DFT results

DFT-LDA gives Ag2LiZn (P4/mmm) (remark: doubtful) a density of states within about 0.4 eV of the Fermi level of 0.316 states/eV per atom. PBE+rVV10L predicts that MoReS3Se (P3m1, no. 156) (remark: doubtful: the cell's symmetry or starting geometry may have kept it from a lower structure) has a density of states within about 0.4 eV of the Fermi level of 0.377 states/eV per atom.